DFT results

When the gas-phase ion-pair formation e⁻ + RuCp(SiH3)(CO)2 → Ru(SiH3)(CO)2⁺ (rearranged) + Cp⁻ + e⁻ is calculated with B2GP-PLYP-D3(BJ)//ωB97X-D3(BJ) (remark: not checked against measurements), the thermodynamic energy threshold E_thr at 0 K is 10.10 eV.

We ran B2GP-PLYP-D3(BJ)//ωB97X-D3(BJ) on the formation of the loosely bound complex SnH(NH3)⁻ and a free H atom by DEA to SnH2(NH3) in the gas phase (remark: not checked against measurements) and found that its thermodynamic energy threshold E_thr at 0 K is 2.02 eV.